Computed values

- PdAgF4 (palladium silver fluoride) (C2/m): SCAN+rVV10 heat of formation -1.39 eV per atom
- ZrAu2Al (Fm-3m): PET-OMAD-S (machine-learned potential) polycrystalline shear modulus in the Voigt-Reuss-Hill approximation 16.10 GPa, Young's modulus E in the Hill approximation 46.49 GPa, C11 148.8 GPa, C12 131.0 GPa, C44 23.95 GPa, VRH Poisson's ratio 0.443
- Zn5MgS4Se2 (P3m1), at 2 GPa: evGW0@PBEsol calculated minimum direct band gap 3.000 eV
- Co4Si (cobalt silicide) (I4/m), spins parallel: PBEsol (remark: doubtful) net magnetic moment μ 0.81 μ_B/atom